Task: estimate the r²SCAN+rVV10 result for SiH3(NMe2) adsorbed on bare Ti(0001) (coverage 0.84 per nm², reacted: split into SiC2H6N (on Ti) and 3 × H (on Ti), 3 Si-H bonds opened) (remark: the slab's magnetism is unchecked; the slab's magnetism is probably much exaggerated).
Answer: nonlocal dispersion term of the adsorption energy -0.37 eV

Task: estimate the r²SCAN+rVV10 result for clean C54-TiSi₂(001) with adsorbed Br₂ (coverage 0.64 per nm², reacted: split into 2 × Br (on Ti), 1 Br-Br bond opened) (remark: the thin slab distorts; the surface is metastable, as it has a lower form).
Answer: nonlocal dispersion term of the adsorption energy -0.26 eV

Task: estimate the r²SCAN+rVV10 result for F₂ on (1×1)-H/Ru(0001), H at fcc sites (coverage 0.99 per nm², reacted: split into HF (with H from the surface, unbound) and F (on Ru), 1 F-F bond opened).
Answer: nonlocal dispersion term of the adsorption energy -0.12 eV

Q: What does r²SCAN+rVV10 give for XeF2 adsorbed on bare TiN(100) (coverage 0.86 per nm², reacted: split into Xe (on Ti) and 2 × F (on Ti), 2 Xe-F bonds opened)?
A: The nonlocal dispersion term of the adsorption energy is -0.25 eV.